Calculations on the reaction Si<sub>2</sub>H<sub>6</sub>* → 2 SiH<sub>3</sub>* on Ni/Si-terminated NiSi(111) precovered with 8.6 CO per nm² (A = 1.16 nm²) with optB88-vdW//rev-vdW-DF2 (remark: the same calculation in rev-vdW-DF2 missed its lab check on clean surfaces' barriers; the saddle has no imaginary mode on a rigid slab; the surface itself rearranges; the layer rearranges into a higher form than its reference, and a lower one may exist; DFT didn't follow the whole path; it binds differently on the clean surface) yield a transition-state destabilisation relative to the clean surface, both energies referenced to the gas (positive = less stable) of 1.40 eV.
Calculations on an O vacancy near the interface of amorphous ZrO2 on amorphous Al2O3 (2.0 Å into the amorphous ZrO2 from interface 1, at a site bonded to 3 Zr, Fermi level at the VBM of amorphous ZrO2, against O2 molecules) with HSE06 hybrid DFT (remark: one site in one model; the defect moves or rebonds away from this site; not converged with the cell's size; a lower structure may be missing; not checked against measurements) yield a formation energy for a defect charge of +2 of -2.31 eV.